Calculated properties

formula; symmetry; case; method; remark; result
alpha-Al2O3; R-3c; pair made of an yttrium-for-aluminum substitution and a lanthanum-for-aluminum substitution, energetically preferred configuration in each charge state; DD-r2SCAN; not checked against measurements; "relaxation volume for q = +2, EF at the VBM 31.4 Å3; relaxation volume at charge +2, Fermi level at the bottom of the conduction band 47.5 Å3"
baddeleyite-type HfO2; -; pair made of an yttrium-for-hafnium substitution and a fluorine-for-oxygen substitution, energetically preferred configuration in each charge state; HSEsol; not checked against measurements; "defect relaxation volume for q = 0 6.5 Å3; dE_f/dε for biaxial strain in the (001) plane, tension positive, q = 0 -110 meV/%; formation energy change per unit tensile strain under [100] uniaxial stress, defect charge 0 -45 meV/%"
Si; -; pair made of interstitial fluorine and zinc on a lattice site, energetically preferred configuration in each charge state; HSE; -; "defect relaxation volume for q = 0 15.7 Å3; minimum dE_f/dε over defect orientations for biaxial tensile strain in the (001) plane, charge state 0 -123 meV/%; maximum dE_f/dε over defect orientations for biaxial tensile strain in the (001) plane, charge state 0 -116 meV/%; strain derivative of the defect formation energy for uniaxial stress along [110] (tensile strain positive), charge state 0, minimum over defect orientations -110 meV/%; highest slope of formation energy vs. tensile strain among defect orientations, uniaxial stress along [110], charge 0 -5 meV/%"
4H-SiC; -; pair made of a magnesium-for-silicon substitution and an aluminum-for-silicon substitution, energetically preferred configuration in each charge state; r²SCAN; "the pair may not be bound; not checked against measurements"; "relaxation volume for q = -2, EF at the VBM 11.4 Å3; relaxation volume at charge -2, Fermi level at the bottom of the conduction band 10.7 Å3; gradient of formation energy against tensile biaxial strain, (001) plane, charge -2, p-type limit (EF at VBM) -246 meV/%; minimum ∂E_form/∂ε over orientations, uniaxial tension along [100] with lateral relaxation, charge state -2, Fermi level at Ev -124 meV/%; upper limit over orientations of the formation energy vs. tensile strain slope, uniaxial stress along [100], charge -2, Fermi energy at the valence band edge -85 meV/%"
α-quartz SiO2; P3221; pair made of interstitial oxygen and a zirconium-for-silicon substitution, energetically preferred configuration in each charge state; HSE; not checked against measurements; "defect relaxation volume for q = 0 30.7 Å3; dE_f/dε for biaxial strain in the (001) plane, tension positive, q = 0 -95 meV/%; strain derivative of the defect formation energy for uniaxial stress along [100] (tensile strain positive), charge state 0, minimum over defect orientations -65 meV/%; highest slope of formation energy vs. tensile strain among defect orientations, uniaxial stress along [100], charge 0 -22 meV/%"